{"formula": "NaLi3Cr2O8 (sodium lithium chromium oxide)", "sg": "C2/m", "xc": "PBE+U", "remark": "doubtful: it includes the strain energy of another functional's geometry", "energy of mixing from Na2CrO4 and Li2CrO4 in the Cmcm structure [meV/atom]": 0.237}